Simulation summary

| compound | space group | system | theory | remark | result |
|---|---|---|---|---|---|
| alpha-WB | I41/amd | r2SCAN structure | LAK + Boltzmann transport with a constant mean free path | the same calculation in r2SCAN missed its lab check | ordinary weak-field Hall coefficient at 295 K (negative if electron-like) (field along a) -1.01 ×10⁻¹⁰ m³/C; ordinary weak-field Hall coefficient at 295 K (negative if electron-like) (field along c) -0.962 ×10⁻¹⁰ m³/C; ordinary weak-field Hall coefficient at 295 K (negative if electron-like) (averaged over directions) -0.998 ×10⁻¹⁰ m³/C |
| OH adsorbed on amorphous HfO2 with 6.7 F per nm² | - | non-dissociative adsorption, θ = 0.84 nm⁻² | r2SCAN+rVV10 | one small patch, and a learned potential made the glass; the surface is metastable, as it has a lower form; a bond of the surface opens | net Bader charge on the adsorbate -0.69 e; vacuum level shift on adsorption 0.46 eV; magnitude of the adsorbate's Hirshfeld spin moment 0.00 μB |
| RuAl(110) (clean surface) | - | F atom (bonded to Al of the surface; one of 2 alike) of reacted ClF3 (split into Cl (on Al and Ru), F (on Al and Ru) and 2 × F (on Al)), coverage 1.00 × 10¹⁴ cm⁻² | r2SCAN+rVV10 | other products may be lower | bond length F-Al (to the surface) 1.75 Å; height above the adsorbate-free surface's top heavy atom 1.5 Å |
| NiAl(110) (clean surface) | - | C atom (bonded to 3 H and Al) of intact adsorbed AlMeCl2, coverage 1.08 × 10¹⁴ cm⁻² | RPBE ΔSCF on r2SCAN+rVV10 geometries | not checked against measurements | core-level C 1s binding-energy shift (relative to C bonded to 3 H and Al in gaseous AlMeCl2, after adding the adsorbate-free surface's work function) -2.57 eV |
| germanium | Fd-3m | tensile axis ∥ [110], all other σ_ij = 0 | DFT-r2SCAN | - | distance between the Ge-Ge neighbours that the load stretches most (at 27.5% tensile strain) 2.732 Å; distance between the Ge-Ge neighbours that the load stretches most (at 30% tensile strain) 2.754 Å |
| alpha-quartz silicon dioxide | - | (H_i–F_O) defect complex, charge -1, spin 1/2, about C1 symmetry, nucleus: O with 2 Si at 1.60 to 1.66 Å, 1.66 Å from the atom with the most spin | DFT-HSE06 | this charge is never the stable one | net p spin on the atom (in its PAW sphere) 0.060 electrons |
| amorphous InGaZnO4 (cooled at 3 K/ps) | - | O atom (bonded to 2 In and 1 Ga; 3.55 Å from the defect) at interstitial H (charge -1; as a hydroxyl; nearest metals Ga at 2.4 Å, Zn at 2.5 Å, Zn at 2.9 Å, Zn at 2.9 Å and Ga at 3.1 Å) | DFT-r2SCAN | such values missed their lab check; a learned potential made the glass; metals trap two of the electrons, and in HSE06 such forms are almost never as stable as charge +1 | quadrupole coupling C_Q of ¹⁷O 4.38 MHz; field-gradient asymmetry η 0.62 |
| clean W(110) surface | - | reaction HfCp(OMe)3 → C8H13HfO3* + H* (by C-H scission; HfCp(OMe)3 = (cyclopentadienyl)trimethoxohafnium) at a full inhibitor layer of (dimethylamino)trimethylsilane (bound by SiMe3(NMe2) → SiC5H14N* + ½ H2; 2.0 per nm²), 1.48 nm² surface unit cell, gas-phase pressure of 10 Pa | transition-state theory on optB88-vdW//r2SCAN+rVV10 | not checked against measurements; the inhibitors move aside, over an unknown barrier; with estimated vibrations | Arrhenius activation energy of the reaction from the adsorbed state (250 °C) 0.83 eV; log10 of the rate constant of the reaction from the adsorbed state in s⁻¹ (250 °C) -1.0; log10 of the reverse rate constant in s⁻¹ (250 °C) 1.7; log10 of the reaction probability per collision (250 °C) -11.6 |
| neutral O atom interacting with a neutral Tl atom in vacuum | - | lowest-lying state found, measured from the free-atom dissociation limit | scalar-relativistic LDA | not checked against measurements; lacks spin-orbit coupling, which matters here | interaction energy (0.8 Å apart) 192.0 eV; interaction energy (0.9 Å apart) 116.6 eV; interaction energy (1 Å apart) 71.05 eV; interaction energy (1.1 Å apart) 42.06 eV; interaction energy (1.2 Å apart) 23.65 eV; interaction energy (1.3 Å apart) 12.04 eV |
| tetragonal P42/nmc ZrO2 co-doped with Y on 12.5% of cation sites and F on 6.25% of anion sites | - | fully relaxed, single Zr28Y4O60F4 SQS | DFT-r2SCAN | the same calculation in r2SCAN+rVV10 missed its lab check; the tetragonal cell is distorted, and is tetragonal only on average | mean static permittivity (at fixed strain) 60.8; lowest principal static permittivity (at fixed strain) 20.2; middle principal static permittivity (at fixed strain) 49.6; highest principal static permittivity (at fixed strain) 112.8 |
| β-Ga2O3 (C2/m) with F on 1.11% of the O sites (6.3×10²⁰ cm⁻³) | - | periodic array of neutral dopants, site beside 3 Ga (1 of them tetrahedral), at the undoped r2SCAN lattice, site symmetry m, no spin-orbit coupling | DFT-r2SCAN | the same calculation in HSE06 missed its lab check; another form is close in energy, and other methods may prefer it | rise of the absorption edge (undoped host with as many electrons in rigid bands) 0.845 eV; optical effective mass (undoped host with as many electrons in rigid bands) 0.390 m_e; unscreened plasma energy (undoped host with as many electrons in rigid bands) 1.50 eV |
| adsorbed C2H6 on Ir(211) | - | - | optB88-vdW//rev-vdW-DF2 | the same calculation in rev-vdW-DF2 missed its lab check on binding energies | harmonic free energy of adsorption at 10 Pa (200 °C) 0.60 eV; harmonic free energy of adsorption at 10 Pa (300 °C) 0.81 eV; harmonic free energy of adsorption at 10 Pa (400 °C) 1.01 eV |
| the aqueous cleavage of the Ti-N bond of Ti(OOH)(OH)2-NHTi(OH)3 (a cluster model of titanium nitride in peroxide) by HF | - | 3 further explicit waters, etchant at 1 mol/L, a path on which the metal first binds the new group | ωB97M-V/C-PCM//B3LYP-D4 | this method missed its lab check; the change with temperature is unreliable; the metal has fewer neighbors than in many solids, so may react far more easily than its film; the metal may hold too few waters; ωB97M-V's barriers on metals are below measured ones; forms with a further bridge, which can be much lower, were left out | log10 of the Eyring rate per bond in s⁻¹ (80 °C, 1 mol/L of etchant) 7.5 |
| single H2O inserted into amorphous In-Ga-Zn oxide (3:2:1 cation ratio) as an intact molecule or an OH pair | - | at a site beside a void where it rests at charge 0 as two hydroxyls, with O bonded to Ga at 1.96 Å, In at 2.11 Å, and O bonded to Ga at 2.01 Å, Zn at 2.15 Å, In at 2.28 Å, Fermi level at the conduction band minimum, against water vapour | HISS | a learned potential made the glass; not checked against measurements, and a related check on crystals missed; without dispersion; one site in one model | formation energy (charge 0) -1.38 eV |
| V_O plus 2 N replacing 2 neighboring O, near the a-Al2O3/a-InGaZnO4 heterointerface | - | at a depth of 2.0 Å in amorphous Al2O3 from interface 1 | DFT-HSE06 | one site in one model | net spin moment (charge state +4) 2 μB; largest Hirshfeld spin of one atom, on N (charge state +4) 1.22 μB |
| gas-phase reaction TeCl(OH) → TeCl + OH | - | - | r2SCAN-D4//PBE0-D3(BJ) | not checked against measurements; spin-orbit coupling is treated only roughly | bond dissociation enthalpy at 298 K 260.5 kJ/mol |
| gas-phase dissociative ionization e⁻ + Si(NMe2)3(OiPr) → Si(NMe2)2(OiPr)⁺ + NMe2 + 2 e⁻ | - | - | r2SCAN-D4//ωB97X-D3(BJ) | not checked against measurements | thermochemical threshold energy at 0 K 9.17 eV |
| non-crystalline TiO2 with 4.1 surface OH groups per square nanometer | - | MoO2Cl2 adsorbed, A = 1.46 nm² per cell | transition-state theory on optB88-vdW//r2SCAN+rVV10 | not checked against measurements; one patch of a glass that a learned potential made | Arrhenius activation energy of molecular desorption (250 °C) 1.14 eV; log10 of the rate constant of molecular desorption in s⁻¹ (150 °C) 4.8; log10 of the rate constant of molecular desorption in s⁻¹ (250 °C) 7.5; log10 of the rate constant of molecular desorption in s⁻¹ (350 °C) 9.2; log10 of the rate constant of molecular desorption in s⁻¹ (450 °C) 10.5 |
| Ta2Si | I4/mcm | 0.2 at.% excess Ta | PBEsol + transition-state theory with r2SCAN vibrations | the same calculation in r2SCAN missed its lab check on diffusion in compounds; a lower path may exist | Arrhenius activation energy at 300 °C of the net-transport (not tracer) diffusivity of Ta (along c) 2.32 eV; log10 of the net-transport (not tracer) diffusivity of Ta in cm²/s at 100 °C (along c) -35.1; log10 of the net-transport (not tracer) diffusivity of Ta in cm²/s at 300 °C (along c) -24.1; log10 of the net-transport (not tracer) diffusivity of Ta in cm²/s at 400 °C (along c) -21.1 |
| an isolated pair of neutral Ga and In atoms | - | lowest electronic state found, relative to the separate atoms | scalar-relativistic ωB97M-V | not checked against measurements | interaction energy (1.3 Å apart) 43.71 eV; interaction energy (1.4 Å apart) 28.27 eV; interaction energy (1.5 Å apart) 18.35 eV; interaction energy (1.6 Å apart) 11.85 eV; interaction energy (1.8 Å apart) 4.595 eV; interaction energy (2 Å apart) 1.286 eV |
| the gas-phase reaction InH2(NEtMe) → InH2(NHMe) + C2H4 | - | - | transition-state theory on ωB97M(2)//PBE0-D3(BJ) | not checked against measurements | log10 of the high-pressure rate constant in s⁻¹ (200 °C) -17.4; log10 of the high-pressure rate constant in s⁻¹ (300 °C) -11.9; log10 of the high-pressure rate constant in s⁻¹ (400 °C) -8.1 |
| the reaction Ta(HN(CH3)2)(N(CH3)2)3(NH)* → Ta(N(CH3)2)3(NH)* + HN(CH3)2* on N-terminated ε-TaN(10-11) | - | - | r2SCAN+rVV10//rev-vdW-DF2 | this method puts whole depositions too far uphill | reaction energy (each species adsorbed separately) -2.34 eV |
| alpha-Al2O3 | R-3c | Os on Al's site, net spin 1 μB at charge -4 and 2 μB at charge -5, in a metastable form at charge -4 | HISS | one charge is never the lowest (negative U); the same atoms are lower as another defect; an unsure charge correction; such barriers missed their lab check, and real ones can be far lower | classical capture barrier from the configuration-coordinate curves (electron capture at charge -4) 0.00 eV; Marcus capture barrier (electron capture at charge -4) 0.00 eV |
| amorphous indium gallium oxide with an atomic In:Ga ratio of 1:5 | - | O atom (bonded to 3 Ga; 3.17 Å from the defect) at an O vacancy (charge 0; the missing O was bonded to 3 Ga; nearest metals Ga at 1.5 Å, Ga at 1.8 Å, Ga at 2.1 Å, Ga at 3.2 Å and Ga at 3.5 Å) | DFT-r2SCAN | such values missed their lab check; a learned potential made the glass | quadrupole coupling C_Q of ¹⁷O 3.77 MHz; field-gradient asymmetry η 0.79 |
| the reaction cyclo[C(C(C)(CH3))CHCC(C)CHCH]* → cyclo[C(C(C)(CH2))CHCC(C)CHCH]* + H* on Ru(10-11) | - | - | r2SCAN+rVV10//rev-vdW-DF2 | not checked against measurements | reaction energy (each species adsorbed separately) -0.06 eV |
| isolated Ir adatom on Mo(110) | - | no reaction with the surface | RPBE | the same calculation in r2SCAN+rVV10 missed its lab check | binding energy against the free atom (positive if bound) 6.69 eV |
| β-Si3N4(0001) (6.0 NH2/nm², 6.0 NH/nm²) | - | C atom (in C4H15HfN4; bonded to 3 H and N; one of 4 alike) of the adsorbed product of the step N-Hf(NMe2)3* + N2H4 → N-Hf(NMe2)2(NHNH2)* + HNMe2 (earlier: Hf(NMe2)4 binds at N-H and loses NMe2 as HNMe2), coverage 0.67 × 10¹⁴ cm⁻² | r2SCAN+rVV10 | the product may have lower forms | shortest bond length C-H 1.09 Å; longest bond length C-H 1.11 Å; bond length C-N 1.45 Å; height above the adsorbate-free surface's top heavy atom 2.9 Å |
| cyclo[CH(SiCl3)CHCHCHCH](a) → Cp(a) + SiCl3(a) step on a NbSi2(10-12) slab with Si termination | - | - | harmonic transition-state theory on optB88-vdW//rev-vdW-DF2 | the same calculation in rev-vdW-DF2 missed its lab check on barriers | log10 of the forward rate constant in s⁻¹ (200 °C) -2.0; log10 of the forward rate constant in s⁻¹ (300 °C) 0.6; log10 of the forward rate constant in s⁻¹ (400 °C) 2.5; log10 of the backward rate constant in s⁻¹ (300 °C, per site at unit coverages) -2.8; log10 of the reaction probability per collision from the gas (300 °C) -6.9 |
| hafnium orthosilicate | I4_1/amd | Va_Hf center, charge -1, spin 1/2, about C1 symmetry, nucleus: Si with 4 O at 1.58 to 1.66 Å, 3.24 Å from the atom with the most spin | DFT-HSE06 | this charge is never the stable one; the isotropic part lacks core polarization | principal ²⁹Si hyperfine value (smallest in size) 0.10 MHz; principal ²⁹Si hyperfine value (middle in size) 1.11 MHz; principal ²⁹Si hyperfine value (largest in size) 1.23 MHz |
| wurtzite gallium(III) nitride | - | (Li_Ga–Ge_Ga) defect complex, charge -1, Cs symmetry, local vibrational mode: the 3rd highest of 8, in a phonon gap | PBEsol at r2SCAN's lattice | its lab check passed, but had no case like this | harmonic wavenumber 506 cm-1 |
| vacancy on the O sublattice at the 180° ferroelectric domain wall on (100) in polar orthorhombic (Pca2₁) Hf0.5Zr0.5O2 | - | wall propagation with each O staying in its own cation tetrahedron, tetragonal mode unflipped, zero polar-layer shift, (001)-layered cations, defect charge 0, 4-fold O site at (0.25, 0.25, 0.25) of the nonpolar prototype cell, areal defect density 1/(51 Å²) | LDA on r2SCAN+rVV10 geometries | not checked against measurements; depends on the cell's width | barrier for the same area of wall without the defect 0.293 eV |
| substitution of C5H5N for H2O in aqueous [Zn(H2O)6]²⁺ to form [Zn(C5H5N)(H2O)5]²⁺ | - | ligand, in any protonation state: pyridine | LC-ωPBE-D3(BJ)/SMD//B3LYP-D4 with no outer waters | the same calculation in ωB97M-V/SMD missed its lab check; the method's mean absolute error on like measurements is 8.8 log units | log10 of the binding constant at 25 °C 3.0 |